DFT results

ScIrCoGa (F-43m); BEEF-vdW; density of states within about 0.2 eV of the Fermi level 0.319 states/eV per atom; mean Fermi velocity 2.974 10⁵ m/s; shear modulus (Hill average) 78.40 GPa; Young's modulus (Hill average) 203.0 GPa; elastic constant C11 247.7 GPa; elastic constant C12 123.6 GPa
hexagonal CuLaSi (P6<sub>3</sub>/mmc), -1.5% uniaxial strain along [11-20]; PBEsol; lowest optical phonon at the zone centre (negative if imaginary) 80.37 cm⁻¹